{"formula": "LaF3 (0001) surface", "case": "ligand transfer F* + GaCl3 → Cl* + GaFCl2, which hands Cl to a top La atom (originally bonded to 9 F), 1.33 nm² surface cell", "xc": "r2SCAN+rVV10", "remark": "this method missed its lab check on barriers; a higher saddle may lie on the way; a lower path may exist; a more strongly bound state lies off this path", "overall barrier (largest rise from any state to a later one, desorption included) [eV]": 1.96}
{"formula": "(110) surface of germanium with one F atop every top-layer Ge atom", "case": "etch step (*Ge)GeF3 + F(g) → *Ge• + GeF4(g) (F• breaking the last Ge-Ge back bond; once the site has reacted with 2 F2), 1.36 nm² surface cell", "xc": "HSE06-D3(BJ)//r2SCAN+rVV10", "remark": "this method missed its lab check on barriers; no saddle was found; other bonds change too; semilocal DFT tends to lower or remove radicals' barriers", "overall barrier (largest rise from any state to a later one, desorption included) [eV]": 0.44}
{"formula": "inward diffusion of S at the Si/Ti-terminated Ti5Si3(0001) surface", "case": "2.1 S atoms/nm², from its most stable site on the surface to that up to 2.15 Å deep", "xc": "r2SCAN+rVV10 on rescaled rev-vdW-DF2 geometries", "remark": "not checked against measurements; the slab may have a lower magnetic state", "overall barrier (without zero-point energy) [eV]": 3.20}
{"formula": "inward diffusive transport of fluorine at the stepped (211)-oriented Ir surface", "case": "F overlayer of areal density 5.5 nm⁻² (4 atoms per cell), most weakly held atom penetrating from its optimal site on the surface to its optimal site no more than 2.15 Å beneath it, remainder left adsorbed", "xc": "BEEF-vdW on rescaled rev-vdW-DF2 geometries", "remark": "not checked against measurements; the saddle leads to a state with a displaced host atom", "overall barrier (without zero-point energy) [eV]": 4.72}